First-principles data

formula; space group; system; method; remark; result; lab value
trigonal Ta3B2Si; P-3m1, No. 164; uniaxially strained by +2.4% along [0001]; DFT-PBEsol; -; D(E) averaged from about 0.2 eV below to about 0.2 eV above E_F 0.420 states/eV per atom; -
orthorhombic GaCr3B4; Pmmm, No. 47; biaxially strained by +3.6% in the (001) plane; DFT-PBEsol; -; "D(E) averaged from about 0.2 eV below to about 0.2 eV above E_F 0.602 states/eV per atom; E(ε) − E(0) 33.84 meV atom⁻¹; mean biaxial stress (tension positive) 16.99 GPa"; -
CuCo2AlO4; C2/m; at 12 GPa; DFT (LDA); -; D(E) averaged from about 0.2 eV below to about 0.2 eV above E_F 0.344 states/eV per atom; -
monoclinic PtNbSe4; P2/m, No. 10; -; GFN1-xTB (tight binding); -; "D(E) averaged from about 0.2 eV below to about 0.2 eV above E_F 1.083 states/eV per atom; Hill-averaged shear modulus G_H 21.73 GPa; VRH Young's modulus 58.78 GPa"; -
orthorhombic VZrSiGe; Pmm2, No. 25; -; DFT (LDA); -; D(E) averaged from about 0.2 eV below to about 0.2 eV above E_F 0.556 states/eV per atom; -
hexagonal tantalum phosphide; P-6m2, No. 187; -; DFT-PBE; -; "D(E) averaged from about 0.2 eV below to about 0.2 eV above E_F 0.150 states/eV per atom; ⟨v_F⟩ 4.097 10⁵ m/s"; -
tetragonal WSeO6; P4/mmm, No. 123; -; DFT (r2SCAN); -; D(E) averaged from about 0.2 eV below to about 0.2 eV above E_F 0.415 states/eV per atom; -
tetragonal IrZr2; I4/mcm, No. 140; -; DFT-PBEsol; -; D(E) averaged from about 0.2 eV below to about 0.2 eV above E_F 1.178 states/eV per atom; -
hexagonal SnAg; P-6m2, No. 187; -; DFT-PBEsol; -; "D(E) averaged from about 0.2 eV below to about 0.2 eV above E_F 0.340 states/eV per atom; ⟨v_F⟩ 11.82 10⁵ m/s"; -
cubic lanthanum hexaboride; Pm-3m, No. 221; P = 6 GPa; rSCAN; -; D(E) averaged from about 0.2 eV below to about 0.2 eV above E_F 0.119 states/eV per atom; -
TaNiAl2; I-4m2; -; WC; -; "D(E) averaged from about 0.2 eV below to about 0.2 eV above E_F 0.751 states/eV per atom; ⟨v_F⟩ 3.183 10⁵ m/s"; -
hexagonal ZnIrTh; P-62m, No. 189; -; DFT (LDA); -; D(E) averaged from about 0.2 eV below to about 0.2 eV above E_F 0.675 states/eV per atom; -
orthorhombic NiPdGe2; Pmn21, No. 31; +1.8% shear deformation between [100] and [001]; DFT-PBEsol; -; "D(E) averaged from about 0.2 eV below to about 0.2 eV above E_F 0.310 states/eV per atom; E(ε) − E(0) 1.013 meV atom⁻¹; tangential stress 1.264 GPa"; -
In2TeS; R-3m; at 0.5 GPa; DFT-PBE; -; "D(E) averaged from about 0.2 eV below to about 0.2 eV above E_F 0.514 states/eV per atom; ⟨v_F⟩ 6.983 10⁵ m/s"; -
trigonal MnHgS2; P3m1, No. 156; lattice fixed to that of CdMnS2; DFT-PBEsol; doubtful; "D(E) averaged from about 0.2 eV below to about 0.2 eV above E_F 0.047 states/eV per atom; spin polarisation near the Fermi level 20.25 %"; -
B4N3Sb; Pmm2; -; DFT (r2SCAN); -; D(E) averaged from about 0.2 eV below to about 0.2 eV above E_F 0.272 states/eV per atom; -
FeCl2; R-3m; -; rev-vdW-DF2; -; "D(E) averaged from about 0.2 eV below to about 0.2 eV above E_F 0.806 states/eV per atom; ⟨v_F⟩ 1.494 10⁵ m/s; spin polarisation near the Fermi level -100 %; maximum atom-resolved spin moment 3.498 μ_B"; ordered moment 4.4 μB (hexagonal, for Fe, neutron diffraction)
trigonal niobium subcarbide; P-3m1, No. 164; -; DFT-PBE; -; "D(E) averaged from about 0.2 eV below to about 0.2 eV above E_F 0.456 states/eV per atom; ⟨v_F⟩ 2.977 10⁵ m/s"; -
monoclinic Sn2Ni3Sb2; Cm, No. 8; under biaxial strain of -2.4% in the (001) plane, other dimensions fixed; DFT-PBE; -; D(E) averaged from about 0.2 eV below to about 0.2 eV above E_F 0.386 states/eV per atom; -
monoclinic Ni2Co2GeSi3; Pm, No. 6; biaxially strained by +0.8% in the (001) plane; DFT-PBE; -; "D(E) averaged from about 0.2 eV below to about 0.2 eV above E_F 0.377 states/eV per atom; E(ε) − E(0) 1.342 meV atom⁻¹; mean biaxial stress (tension positive) 2.254 GPa"; -
tetragonal Ni6PtFe; P4/mmm, No. 123; -; WC; -; "D(E) averaged from about 0.2 eV below to about 0.2 eV above E_F 1.231 states/eV per atom; spin polarisation near the Fermi level -60.25 %; maximum atom-resolved spin moment 2.787 μ_B"; -
rhombohedral AlAgAu; R3m, No. 160; +1.2% shear deformation between [0001] and [11-20]; WC; -; "D(E) averaged from about 0.2 eV below to about 0.2 eV above E_F 0.251 states/eV per atom; ⟨v_F⟩ 10.48 10⁵ m/s"; -
rhombohedral PbSn2Si; R3m, No. 160; -; DFT-PBE; -; D(E) averaged from about 0.2 eV below to about 0.2 eV above E_F 0.120 states/eV per atom; -
NbCrSe4; -; nanosheet; PW91; -; "D(E) averaged from about 0.2 eV below to about 0.2 eV above E_F 0.314 states/eV per atom; spin polarisation near the Fermi level 7.15 %; maximum atom-resolved spin moment 2.509 μ_B"; -
tetragonal Ga2AsBi; P-4m2, No. 115; lattice fixed to that of In2AsBi; DFT (LDA); -; "D(E) averaged from about 0.2 eV below to about 0.2 eV above E_F 0.506 states/eV per atom; ⟨v_F⟩ 7.920 10⁵ m/s"; -
FePt2Ni; P4/mmm; -; DFT-PBE; -; "D(E) averaged from about 0.2 eV below to about 0.2 eV above E_F 1.127 states/eV per atom; ⟨v_F⟩ 3.357 10⁵ m/s; spin polarisation near the Fermi level -45.40 %; maximum atom-resolved spin moment 2.959 μ_B"; -
monoclinic NiPt2TiSi4; Pm, No. 6; uniaxial ε_[010] = +2%, ε_⊥ = 0; DFT (LDA); -; D(E) averaged from about 0.2 eV below to about 0.2 eV above E_F 0.580 states/eV per atom; -
monoclinic InGa2AsBi2; Cm, No. 8; lattice fixed to that of InAl2AsBi2; DFT-PBE; doubtful; D(E) averaged from about 0.2 eV below to about 0.2 eV above E_F 0.093 states/eV per atom; -
MnPtSb; F-43m; -; DFT (LDA); -; "D(E) averaged from about 0.2 eV below to about 0.2 eV above E_F 0.245 states/eV per atom; ⟨v_F⟩ 8.091 10⁵ m/s; spin polarisation near the Fermi level 99.12 %; maximum atom-resolved spin moment 3.608 μ_B"; ordered moment 4.02 μB (half-Heusler, for Mn, spin moment only, XMCD sum rules)
cubic TaRuBa2O6; Fm-3m, No. 225; -; DFT (r2SCAN); -; "D(E) averaged from about 0.2 eV below to about 0.2 eV above E_F 0.337 states/eV per atom; spin polarisation near the Fermi level -99.99 %; maximum atom-resolved spin moment 0.639 μ_B"; -
Ge3C; C2/m; -2% biaxial strain in the (010) plane; DFT-PBE; -; "D(E) averaged from about 0.2 eV below to about 0.2 eV above E_F 0.074 states/eV per atom; E(ε) − E(0) 9.041 meV atom⁻¹; mean biaxial stress (tension positive) -4.201 GPa"; -
tetragonal AlCoLa2O6; P4/mmm, No. 123; biaxially strained by -1% in the (100) plane; rSCAN; doubtful; "D(E) averaged from about 0.2 eV below to about 0.2 eV above E_F 0.192 states/eV per atom; spin polarisation near the Fermi level 45.21 %"; -